Calculated properties

intermetallic MgPdAuZn (F-43m, #216), (110) surface, 8.8-Å-thick slab by DFT-LDA => work function 4.62 eV
Pb2SSe (Pmn21, #31) by DFT (r2SCAN) (remark: doubtful) => hole effective mass (harmonic mean over directions) 0.155 m_0
Ca2LaCu (P4mm) by DFT (PBEsol) => atomic volume 30.5 Å^3/atom
Mg2Pd4Pt2B (magnesium palladium platinum boride) (I4/mmm, #139) by DFT (PBEsol) => calculated band gap 0.00 eV
Cd3MgS3Se (Cm, #8), (010) surface, 4.1-Å-thick slab by hybrid DFT (HSE06) => calculated band gap 3.34 eV
Y2Rh3Si (P63/mmc), (10-10) surface, 14.2 Å film by DFT (r2SCAN) => mean nearest-neighbor separation 2.605 angstrom, geometric slab thickness excluding atomic radii 12.91 angstrom, min. internuclear distance 2.434 angstrom
NaSrLaF6 (sodium strontium lanthanum fluoride) (P3, #143), neutral F monovacancy (next to 8 F, 2 La, 1 Na and 1 Sr), supercell size: 27 atoms, reference: pure elements by hybrid DFT (HSE06) (remark: doubtful: it includes the strain energy of another functional's geometry) => E_form 6.67 eV
intermetallic Ti3WRu2 (P4/mmm, #123), (110) surface, 8.7-Å-thick slab by optB86b-vdW => DOS near E_F (about ±0.2 eV) 1.049 states/eV per atom
In6GaAlN8 (indium gallium aluminum nitride) (Cm, #8), neutral In monovacancy (site 6 of 6), periodic cell with 32 atoms by DFT (PBEsol) => total magnetic moment per cell 2.995 μB, maximum local spin moment 0.583 μB
BaSnS3 (barium tin sulfide) (Pm-3m, #221) by AM05 => DOS near E_F (about ±0.4 eV) 0.480 states/eV per atom
intermetallic VNi3 (Pmmn, #59) by MEAM (force field) => bulk modulus 206 GPa
WAu (Pm-3m) by MACE-MPA-0 (machine-learned potential) => enthalpy of mixing ΔH_mix with respect to pure Im-3m tungsten and Im-3m gold 778.6 meV atom⁻¹
Li2UBr6 (C2/m), (110) surface, 11.4 Å film by TASK => electron affinity 5.03 eV
RhPt8Pd2 (C2/m), (100) surface, 6.8 Å film by DFT (r2SCAN) => surface energy per unit area 1.92 J m-2
Cl4HNa5 (I4/mmm, #139) by WC => Debye characteristic temperature from elastic data 325.6 K
MgCdZn4O6 (magnesium cadmium zinc oxide) (C2/m, #12) by DFT (r2SCAN) => calculated minimum vertical band gap 1.597 eV
BaGeAs2 (I-42d), (110) surface, 13.2 Å film by DFT (r2SCAN) => surface energy per unit area 0.43 J m-2
YPt2In (P21/m), (010) surface, 6.5 Å film by hybrid DFT (HSE06) (remark: doubtful: it includes the strain energy of another functional's geometry) => surface energy per unit area 1.35 J m-2
HgO (P3221), Cd substituting for Hg, 1 in 12 by DD-r²SCANH => calculated widest DOS gap near the Fermi level E_F 2.683 eV, calculated energy of the lowest unoccupied state relative to the highest occupied state 2.683 eV; vs lab value: undoped HgO (Pnma): band gap = 2.21 eV (300 K)
intermetallic IrCu2Al3 (P4/mmm, #123), neutral Al on the Cu site, supercell size: 24 atoms, reference: pure elements by r²SCAN+SOC => E_form 1.24 eV
ScInCrF6 (scandium indium chromium fluoride) (C2, #5) by DFT (PBEsol) => ΔE_f -2.78 eV atom⁻¹
Zr3Cr2N5 (zirconium chromium nitride) (C2/m, #12), (100) surface, 4.4-Å-thick slab by DFT (PBEsol) => net magnetization 0.29 Bohr magnetons per atom
BaPbRhGe2 (barium lead rhodium germanide) (Fmm2, #42) by PET-OMat-S (machine-learned potential) => atomic volume 24.5 Å^3/atom
intermetallic Hf2AgCu (P4mm, #99), neutral B interstitial defect, periodic cell with 32 atoms by r²SCAN+SOC => DOS near E_F (about ±0.4 eV) 0.445 states/eV per atom
Ba3NiO4 (barium nickel oxide) (R-3c, #167), Cd-for-Ni substitution, 1 in every 4 substituted by PBEsol+DMFT => largest screened d-shell local moment in the paramagnetic phase 1.894 μB, largest instantaneous d-electron local moment 1.935 μB
Pb4S5SeSn4Te2 (Fmm2, #42) by DFT (r2SCAN) => ΔE_f -0.46 eV atom⁻¹
intermetallic Sc3RhIn3Sn2 (P31m, #157), neutral Rh on the Sc site, periodic cell with 27 atoms by DFT-LDA => DOS near E_F (about ±0.4 eV) 0.445 states/eV per atom
CHf2N2Nb (I4mm, #107) by DFT (PBEsol) => DOS near E_F (about ±0.2 eV) 0.291 states/eV per atom, G_H 177.5 GPa, Young's modulus (Voigt–Reuss–Hill average) 440.7 GPa, C11 507.0 GPa, C12 249.6 GPa, C13 109.0 GPa
Pt2Si (platinum silicide) (P31m, #157), Ta-for-Pt substitution (11-fold site), 1 in every 18 substituted by DFT (r2SCAN) => energy of substitution 0.39 eV
InGaAl3Sb5 (indium gallium aluminum antimonide) (Imm2, #44) by PBEsol+D3(BJ) => conduction-band effective mass 0.05 m_0
Ti3VAl2C2 (titanium vanadium aluminum carbide) (P-3m1, #164), P-for-C substitution (site 3 of 3), x_P = 25% by WC => DOS near E_F (about ±0.4 eV) 0.521 states/eV per atom
FrCdCl3 (francium cadmium chloride) (Pm-3m, #221), Li-for-Cd substitution, 1 in every 8 substituted by hybrid DFT (HSE06) => calculated widest DOS gap near the Fermi level E_F 3.433 eV, calculated energy of the lowest unoccupied state relative to the highest occupied state 0.000 eV, maximum local spin moment 0.049 μB